Computed values

1. Sr$_3$Sb$_2$O$_8$ [R$\bar{3}$m]: HISS+SOC computed bandgap energy 5.69 eV
2. CsRbGeCl$_4$ [I4mm], +2% axial strain along [110] at fixed cross-section: LDA computed bandgap energy 1.18 eV